| Compound | Case | Theory | Remark | Result |
|---|---|---|---|---|
| O vacancy with added H near the amorphous Al2O3/amorphous SiO2 interface | at a depth of 2.1 Å in amorphous Al2O3 from interface 1 | HSE06 | one site in one model; a metastable level; the glass itself may hold the carrier; the passivant doesn't stay bonded at the defect; its depth differs with its charge; this method missed its lab check | (+2/+1) charge transition level above the VBM of amorphous Al2O3 0.97 eV |
| interstitial C near the interface of Al2O3 on 4H-SiC(0001) | 0.5 Å into the amorphous Al2O3 from interface 2, the C face, (000-1), of 4H-SiC against Al2O3, bonded to 1 C + 3 Si at charge +2, bonded to 2 Al + 1 C + 1 Si at charge -4 | HSE06 | one site in one model; a metastable level; includes a wider rearrangement of the stack; involves a charge that breaks a bond of the interface's own; not converged with the cell's size; this method missed its lab check | (-1/-2) charge transition level above the VBM of amorphous Al2O3 3.33 eV; (-1/-2) charge transition level below the CBM of amorphous Al2O3 2.11 eV |
| near-interface H interstitial in Al2O3/Ge(001) | 2.2 Å into the Ge from interface 2, the lower (001) face of Ge against Al2O3, bonded to 1 O at charge +1, bonded to 1 Ge at charge -1 | HSE06 | one site in one model; one charge is only metastable; its depth differs with its charge; this method missed its lab check | (+1/-1) charge transition level above the VBM of amorphous Al2O3 3.22 eV; (+1/-1) charge transition level below the CBM of amorphous Al2O3 2.21 eV |